With rev-vdW-DF2, we obtain for Ru(0001) with adsorbed NCCN a shortest C-Ru distance (adsorbate C, surface Ru) of 2.19 Å, a shortest N-Ru distance (adsorbate N, surface Ru) of 2.04 Å, a longest N–C bond in the adsorbed species of 1.38 Å and an intramolecular C–C bond length of the adsorbed species of 1.41 Å.